Relaxed structures from a DFT study of SiC (F-43m); in biaxial tension in (100)

They can include metastable forms, forms that only their symmetry keeps from distorting, and reference structures, such as a clean host or a free molecule. Many lattices were held, and may come from another functional.

The crystal (SiC), relaxed in r2SCAN with its biaxial tensile strain held at 0.8% and its other strains free:
{"group": "I-4m2", "cell": {"a": 3.104, "c": 4.332}, "sites": [["C", "2d", 0, 0.5, 0.75], ["Si", "2a", 0, 0, 0]]}

The crystal (SiC), relaxed in r2SCAN with its biaxial tensile strain held at 2% and its other strains free:
{"group": "I-4m2", "cell": {"a": 3.141, "c": 4.298}, "sites": [["C", "2d", 0, 0.5, 0.75], ["Si", "2a", 0, 0, 0]]}

The crystal (SiC), relaxed in r2SCAN with its biaxial tensile strain held at 4% and its other strains free:
{"group": "I-4m2", "cell": {"a": 3.203, "c": 4.238}, "sites": [["C", "2d", 0, 0.5, 0.75], ["Si", "2a", 0, 0, 0]]}

The crystal (SiC), relaxed in r2SCAN with its biaxial tensile strain held at 6% and its other strains free:
{"group": "I-4m2", "cell": {"a": 3.264, "c": 4.175}, "sites": [["C", "2d", 0, 0.5, 0.75], ["Si", "2a", 0, 0, 0]]}

The crystal (SiC), relaxed in r2SCAN with its biaxial tensile strain held at 8% and its other strains free:
{"group": "I-4m2", "cell": {"a": 3.326, "c": 4.111}, "sites": [["C", "2d", 0, 0.5, 0.75], ["Si", "2a", 0, 0, 0]]}

The crystal (SiC), relaxed in r2SCAN with its biaxial tensile strain held at 10% and its other strains free:
{"group": "I-4m2", "cell": {"a": 3.387, "c": 4.046}, "sites": [["C", "2d", 0, 0.5, 0.75], ["Si", "2a", 0, 0, 0]]}

The crystal (SiC), relaxed in r2SCAN with its biaxial tensile strain held at 12% and its other strains free:
{"group": "I-4m2", "cell": {"a": 3.449, "c": 3.981}, "sites": [["C", "2d", 0, 0.5, 0.75], ["Si", "2a", 0, 0, 0]]}

The crystal (SiC), relaxed in r2SCAN with its biaxial tensile strain held at 14% and its other strains free:
{"group": "I-4m2", "cell": {"a": 3.51, "c": 3.919}, "sites": [["C", "2d", 0, 0.5, 0.75], ["Si", "2a", 0, 0, 0]]}

The crystal (SiC), relaxed in r2SCAN with its biaxial tensile strain held at 16% and its other strains free:
{"group": "I-4m2", "cell": {"a": 3.572, "c": 3.861}, "sites": [["C", "2d", 0, 0.5, 0.75], ["Si", "2a", 0, 0, 0]]}

The crystal (SiC), relaxed in r2SCAN with its biaxial tensile strain held at 18% and its other strains free:
{"group": "I-4m2", "cell": {"a": 3.634, "c": 3.805}, "sites": [["C", "2d", 0, 0.5, 0.75], ["Si", "2a", 0, 0, 0]]}

The crystal (SiC), relaxed in r2SCAN with its biaxial tensile strain held at 20% and its other strains free:
{"group": "I-4m2", "cell": {"a": 3.695, "c": 3.736}, "sites": [["C", "2d", 0, 0.5, 0.75], ["Si", "2a", 0, 0, 0]]}

The crystal (SiC), relaxed in r2SCAN with its biaxial tensile strain held at 22% and its other strains free:
{"group": "I-4m2", "cell": {"a": 3.757, "c": 3.649}, "sites": [["C", "2d", 0, 0.5, 0.75], ["Si", "2a", 0, 0, 0]]}

The crystal (SiC), relaxed in r2SCAN with its biaxial tensile strain held at 24% and its other strains free:
{"group": "I-4m2", "cell": {"a": 3.818, "c": 3.573}, "sites": [["C", "2d", 0, 0.5, 0.75], ["Si", "2a", 0, 0, 0]]}

The crystal (SiC), relaxed in r2SCAN with its biaxial tensile strain held at 26% and its other strains free:
{"group": "I-4m2", "cell": {"a": 3.88, "c": 3.504}, "sites": [["C", "2d", 0, 0.5, 0.75], ["Si", "2a", 0, 0, 0]]}

The crystal (SiC), relaxed in r2SCAN with its biaxial tensile strain held at 30% and its other strains free:
{"group": "I-4m2", "cell": {"a": 4.003, "c": 3.304}, "sites": [["C", "2d", 0, 0.5, 0.75], ["Si", "2a", 0, 0, 0]]}

The crystal (SiC), relaxed in r2SCAN with its biaxial tensile strain held at 32% and its other strains free:
{"group": "I-4m2", "cell": {"a": 4.065, "c": 2.687}, "sites": [["C", "2c", 0, 0.5, 0.25], ["Si", "2a", 0, 0, 0]]}

The crystal (SiC), relaxed in r2SCAN with its biaxial tensile strain held at 28% and its other strains free:
{"group": "I-4m2", "cell": {"a": 3.942, "c": 3.403}, "sites": [["C", "2d", 0, 0.5, 0.75], ["Si", "2a", 0, 0, 0]]}

The crystal (SiC), relaxed in PBEsol with its biaxial tensile strain held at 0.8% and its other strains free:
{"group": "I-4m2", "cell": {"a": 3.107, "c": 4.334}, "sites": [["C", "2d", 0, 0.5, 0.75], ["Si", "2a", 0, 0, 0]]}

The crystal (SiC), relaxed in PBEsol with its biaxial tensile strain held at 2% and its other strains free:
{"group": "I-4m2", "cell": {"a": 3.144, "c": 4.296}, "sites": [["C", "2d", 0, 0.5, 0.75], ["Si", "2a", 0, 0, 0]]}

The crystal (SiC), relaxed in PBEsol with its biaxial tensile strain held at 4% and its other strains free:
{"group": "I-4m2", "cell": {"a": 3.206, "c": 4.229}, "sites": [["C", "2d", 0, 0.5, 0.75], ["Si", "2a", 0, 0, 0]]}

The crystal (SiC), relaxed in PBEsol with its biaxial tensile strain held at 6% and its other strains free:
{"group": "I-4m2", "cell": {"a": 3.268, "c": 4.16}, "sites": [["C", "2d", 0, 0.5, 0.75], ["Si", "2a", 0, 0, 0]]}

The crystal (SiC), relaxed in PBEsol with its biaxial tensile strain held at 8% and its other strains free:
{"group": "I-4m2", "cell": {"a": 3.329, "c": 4.087}, "sites": [["C", "2d", 0, 0.5, 0.75], ["Si", "2a", 0, 0, 0]]}

The crystal (SiC), relaxed in PBEsol with its biaxial tensile strain held at 10% and its other strains free:
{"group": "I-4m2", "cell": {"a": 3.391, "c": 4.012}, "sites": [["C", "2d", 0, 0.5, 0.75], ["Si", "2a", 0, 0, 0]]}

The crystal (SiC), relaxed in PBEsol with its biaxial tensile strain held at 12% and its other strains free:
{"group": "I-4m2", "cell": {"a": 3.452, "c": 3.935}, "sites": [["C", "2d", 0, 0.5, 0.75], ["Si", "2a", 0, 0, 0]]}

The crystal (SiC), relaxed in PBEsol with its biaxial tensile strain held at 14% and its other strains free:
{"group": "I-4m2", "cell": {"a": 3.514, "c": 3.859}, "sites": [["C", "2d", 0, 0.5, 0.75], ["Si", "2a", 0, 0, 0]]}

The crystal (SiC), relaxed in PBEsol with its biaxial tensile strain held at 16% and its other strains free:
{"group": "I-4m2", "cell": {"a": 3.576, "c": 3.782}, "sites": [["C", "2d", 0, 0.5, 0.75], ["Si", "2a", 0, 0, 0]]}

The crystal (SiC), relaxed in PBEsol with its biaxial tensile strain held at 18% and its other strains free:
{"group": "I-4m2", "cell": {"a": 3.637, "c": 3.688}, "sites": [["C", "2d", 0, 0.5, 0.75], ["Si", "2a", 0, 0, 0]]}

The crystal (SiC), relaxed in PBEsol with its biaxial tensile strain held at 20% and its other strains free:
{"group": "I-4m2", "cell": {"a": 3.699, "c": 3.577}, "sites": [["C", "2d", 0, 0.5, 0.75], ["Si", "2a", 0, 0, 0]]}

The crystal (SiC), relaxed in PBEsol with its biaxial tensile strain held at 22% and its other strains free:
{"group": "I-4m2", "cell": {"a": 3.761, "c": 3.466}, "sites": [["C", "2d", 0, 0.5, 0.75], ["Si", "2a", 0, 0, 0]]}

The crystal (SiC), relaxed in PBEsol with its biaxial tensile strain held at 24% and its other strains free:
{"group": "I-4m2", "cell": {"a": 3.822, "c": 3.353}, "sites": [["C", "2d", 0, 0.5, 0.75], ["Si", "2a", 0, 0, 0]]}

The crystal (SiC), relaxed in PBEsol with its biaxial tensile strain held at 28% and its other strains free:
{"group": "I-4m2", "cell": {"a": 3.946, "c": 3.032}, "sites": [["C", "2c", 0, 0.5, 0.25], ["Si", "2a", 0, 0, 0]]}

The crystal (SiC), relaxed in PBEsol with its biaxial tensile strain held at 26% and its other strains free:
{"group": "I-4m2", "cell": {"a": 3.884, "c": 3.234}, "sites": [["C", "2d", 0, 0.5, 0.75], ["Si", "2a", 0, 0, 0]]}

The crystal (SiC), relaxed in RPBE with its biaxial tensile strain held at 0.8% and its other strains free:
{"group": "I-4m2", "cell": {"a": 3.135, "c": 4.376}, "sites": [["C", "2d", 0, 0.5, 0.75], ["Si", "2a", 0, 0, 0]]}

The crystal (SiC), relaxed in RPBE with its biaxial tensile strain held at 2% and its other strains free:
{"group": "I-4m2", "cell": {"a": 3.173, "c": 4.341}, "sites": [["C", "2d", 0, 0.5, 0.75], ["Si", "2a", 0, 0, 0]]}

The crystal (SiC), relaxed in RPBE with its biaxial tensile strain held at 4% and its other strains free:
{"group": "I-4m2", "cell": {"a": 3.235, "c": 4.281}, "sites": [["C", "2d", 0, 0.5, 0.75], ["Si", "2a", 0, 0, 0]]}

The crystal (SiC), relaxed in RPBE with its biaxial tensile strain held at 6% and its other strains free:
{"group": "I-4m2", "cell": {"a": 3.297, "c": 4.218}, "sites": [["C", "2d", 0, 0.5, 0.75], ["Si", "2a", 0, 0, 0]]}

The crystal (SiC), relaxed in RPBE with its biaxial tensile strain held at 8% and its other strains free:
{"group": "I-4m2", "cell": {"a": 3.359, "c": 4.154}, "sites": [["C", "2d", 0, 0.5, 0.75], ["Si", "2a", 0, 0, 0]]}

The crystal (SiC), relaxed in RPBE with its biaxial tensile strain held at 10% and its other strains free:
{"group": "I-4m2", "cell": {"a": 3.421, "c": 4.088}, "sites": [["C", "2d", 0, 0.5, 0.75], ["Si", "2a", 0, 0, 0]]}

The crystal (SiC), relaxed in RPBE with its biaxial tensile strain held at 12% and its other strains free:
{"group": "I-4m2", "cell": {"a": 3.484, "c": 4.023}, "sites": [["C", "2d", 0, 0.5, 0.75], ["Si", "2a", 0, 0, 0]]}

The crystal (SiC), relaxed in RPBE with its biaxial tensile strain held at 14% and its other strains free:
{"group": "I-4m2", "cell": {"a": 3.546, "c": 3.958}, "sites": [["C", "2d", 0, 0.5, 0.75], ["Si", "2a", 0, 0, 0]]}

The crystal (SiC), relaxed in RPBE with its biaxial tensile strain held at 16% and its other strains free:
{"group": "I-4m2", "cell": {"a": 3.608, "c": 3.896}, "sites": [["C", "2d", 0, 0.5, 0.75], ["Si", "2a", 0, 0, 0]]}

The crystal (SiC), relaxed in RPBE with its biaxial tensile strain held at 18% and its other strains free:
{"group": "I-4m2", "cell": {"a": 3.67, "c": 3.825}, "sites": [["C", "2d", 0, 0.5, 0.75], ["Si", "2a", 0, 0, 0]]}

The crystal (SiC), relaxed in RPBE with its biaxial tensile strain held at 20% and its other strains free:
{"group": "I-4m2", "cell": {"a": 3.732, "c": 3.735}, "sites": [["C", "2d", 0, 0.5, 0.75], ["Si", "2a", 0, 0, 0]]}

The crystal (SiC), relaxed in RPBE with its biaxial tensile strain held at 22% and its other strains free:
{"group": "I-4m2", "cell": {"a": 3.795, "c": 3.646}, "sites": [["C", "2d", 0, 0.5, 0.75], ["Si", "2a", 0, 0, 0]]}

The crystal (SiC), relaxed in RPBE with its biaxial tensile strain held at 24% and its other strains free:
{"group": "I-4m2", "cell": {"a": 3.857, "c": 3.546}, "sites": [["C", "2d", 0, 0.5, 0.75], ["Si", "2a", 0, 0, 0]]}

The crystal (SiC), relaxed in RPBE with its biaxial tensile strain held at 26% and its other strains free:
{"group": "I-4m2", "cell": {"a": 3.919, "c": 3.431}, "sites": [["C", "2d", 0, 0.5, 0.75], ["Si", "2a", 0, 0, 0]]}

The crystal (SiC), relaxed in RPBE with its biaxial tensile strain held at 30% and its other strains free:
{"group": "I-4m2", "cell": {"a": 4.043, "c": 2.949}, "sites": [["C", "2c", 0, 0.5, 0.25], ["Si", "2a", 0, 0, 0]]}

The crystal (SiC), relaxed in RPBE with its biaxial tensile strain held at 29% and its other strains free:
{"group": "I-4m2", "cell": {"a": 4.012, "c": 3.205}, "sites": [["C", "2c", 0, 0.5, 0.25], ["Si", "2a", 0, 0, 0]]}

The crystal (SiC), relaxed in RPBE with its biaxial tensile strain held at 28% and its other strains free:
{"group": "I-4m2", "cell": {"a": 3.981, "c": 3.32}, "sites": [["C", "2d", 0, 0.5, 0.75], ["Si", "2a", 0, 0, 0]]}
